Simulation summary

| compound | case | method | remark | quadrupole coupling C_Q of ¹⁷O [MHz] | field-gradient asymmetry η |
|---|---|---|---|---|---|
| a-InGaZnO4 obtained at a quenching rate of 3 K ps⁻¹ | O atom (bonded to 1 In and 2 Ga at 1.86 to 2.19 Å), sample 2, generated by quenching, no defect introduced | r2SCAN | such values missed their lab check; a learned potential made the glass | 5.78 | 0.48 |